At the HISS level, FeIn3 (#136) (with the lattice vectors of RuIn3) shows a density of states within about 0.4 eV of the Fermi level of 0.302 states/eV per atom, a spin polarisation near the Fermi level of 18.41 % and a largest spin moment on one atom of 2.871 μB.

According to HSE06, Hf2ZnN (#166) (biaxial ε_∥ = -2.4%, (0001) plane) has a volume of 15.2 Å³ per atom.

At the r2SCAN level, ordered K2S0.5Se0.5 (#166) shows a formation energy of -1.28 eV per atom.

At the PET-MAD-S 1.6 (machine-learned potential) level, Ge5Si (#119) (biaxial ε_∥ = -0.8%, (001) plane) shows a volume of 22.2 Å³ per atom.